Ba2RhTaO6 (space group P63/mmc) (at 300 K) was studied in r2SCAN meta-GGA, where its median free path (heat carriers) equals 37 nm, its median speed (heat carriers) equals 2.8 km/s and its median lifetime (heat carriers) equals 12 ps.